compound	space group	case	theory	remark	result
a-InGaZnO$_4$ (cooling rate 3 K/ps)	-	O atom (bonded to 1 In, 1 Ga and 1 Zn; 3.88 Å from the defect) at an O vacancy holding one H (charge +1; as H on metal; the missing O was bonded to 3 In; nearest metals In at 1.9 Å, In at 2.2 Å, In at 2.3 Å, Ga at 2.9 Å and Ga at 3.5 Å)	r2SCAN meta-GGA	not checked against measurements; a learned potential made the glass; without the cell's charged background, about 0.2 eV higher per unit of positive charge; with the core hole its sign may differ	initial-state contribution to the O 1s binding energy shift from the average over O atoms in the defect-free film -0.54 eV; O 1s binding energy shift without final-state effects, relative to the same atom in the absence of the defect 0.02 eV
pristine Ru(0001)	-	C atom (in CH3; bonded to 3 H, and to 3 Ru of the surface; one of 2 alike) of reacted AlMe3 (split into CH3Al (on Ru) and 2 × CH3 (on Ru)), adsorption density 0.99 nm⁻²	PBEsol ΔSCF on r2SCAN+rVV10 geometries	its lab check passed, but had no case like this; other products may be lower	C 1s binding energy (referenced to the Fermi level, calibrated to one measured line) 284.30 eV
gaseous RuH(CO)⁻	-	triplet, anion of: carbonylhydridoruthenium	ωB97M-V//ωB97X-D3(BJ)	the singlet is spin-contaminated, so the true gap may differ much; a ground state's spin is unsure	ΔE$_{elec}$(singlet − triplet) 0.28 eV
gaseous PH2(tBu)	-	name: (tert-butyl)phosphine	ωB97M-V without VV10//ωB97X-D3(BJ)	not checked against measurements	mean static electronic polarisability 11.8 Å³
diamond cubic Si	-	H$_{i}$–Pt$_{Si}$ pair, charge +1, Cs symmetry, atom: the defect's H, with 1 Pt and 1 Si as neighbours	r2SCAN meta-GGA	the structure may be metastable in r2SCAN; may depend on the cell's size and k-points	Pt–H–Si bond angle 89 deg
clean (11$\bar{2}$0)-oriented AlN surface	-	neutral Ga atom on Al's site, lateral cell size 1.07 nm²	r2SCAN+rVV10	its k-points omit Γ, so the gap may be too wide	highest occupied level of the slab (with Ga in the fifth atomic layer, relative to vacuum) -6.13 eV; lowest unoccupied level of the slab (with Ga in the fifth atomic layer, relative to vacuum) -2.07 eV
gaseous SiEt	-	name: ethylsilicon	r2SCAN-D4//ωB97X-D3(BJ)	this method's mean absolute error is over its lab check's limit	electron affinity (adiabatic) 1.07 eV
cubic CaPtSi	P2$_1$3	structure optimized with r2SCAN	HSE06 + Boltzmann transport with a constant mean free path	the same calculation in r2SCAN missed its lab check	apparent carrier concentration from the magnitude of the mean Hall coefficient at 295 K 0.684 ×10²² cm⁻³; Hall-effect mobility at 295 K per nm of carrier mean free path 2.42 cm²/Vs